Computed values

| formula | system | method | remark | result |
|---|---|---|---|---|
| the aqueous cleavage of the Si-N bond of Si(NH2)3-NHSi(CH3)3 (a cluster model of SiCN) by H3PO4 | 3 further explicit waters, etchant at 1 mol/L, associative path | PBE0-D3(BJ)/SMD//B3LYP-D4 | this method missed its lab check; in ωB97M-V/SMD it lies below a neighboring minimum, so is no barrier from that side | G(TS2, 2 H transfers) − G(separated reactants) at 25 °C -29.0 kJ mol⁻¹; free energy of the H-transfer transition state TS3 relative to the isolated reactants at 25 °C -60.9 kJ mol⁻¹ |
| aqueous cleavage of the Si-O bond of Si(OH)2-O in the ring Si(OH)2O(SiH2O) (a cluster model of strained SiO2) by HF with H3O⁺ | 3 further explicit waters, etchant at 1 mol/L, its parts already together, associative path | ωB97M-V/C-PCM//B3LYP-D4 | this method missed its lab check; in ωB97M-V/SMD it lies below a neighboring minimum, so is no barrier from that side | free energy of the second transition state (Si–O bond breaking and hydrogen transfer) with respect to the isolated reactants at 25 °C -17.9 kJ mol⁻¹ |